Simulation summary

| Formula | Space group | System | Functional | Remark | Surface energy per unit area [J m⁻²] |
|---|---|---|---|---|---|
| potassium scandium titanium oxide KScTi₂O₆ | C2/c, no. 15 | (001) surface plane, 8.8 Å film | HSE06 | - | 0.79 |
| calcium cadmium antimonide Ca₂CdSb₂ | Cmc2₁, no. 36 | (100) surface plane, 9.2 Å film | LDA | doubtful: it includes the strain energy of another functional's geometry | 0.86 |
| NaYTl2Cl6 | R-3 | (11-20) surface, 15.0 Å film | SOGGA | doubtful: it includes the strain energy of another functional's geometry | 0.25 |
| (110) fluorite-type radium fluoride surface | - | 4.5 Å film | PET-MAD-S 1.6+D3(BJ) (machine-learned potential) | - | 0.50 |
| silver cadmium gallium selenide AgCd₂GaSe₄ | I4̄2m, no. 121 | (100) surface plane, 6.0 Å film | LDA | doubtful: it includes the strain energy of another functional's geometry | 0.73 |
| hafnium niobium silicide HfNb₂Si₂ | P4/mbm, no. 127 | (100) surface plane, 13.6 Å film | r2SCAN+SOC | - | 2.76 |
| Ba2LaRh | P4/nmm | (100) surface, 10.2 Å film | r2SCAN+rVV10 | - | 0.69 |
| TiTa intermetallic | P4/nmm, no. 129 | (001) surface plane, 12.9 Å film | LDA | doubtful: it includes the strain energy of another functional's geometry | 1.79 |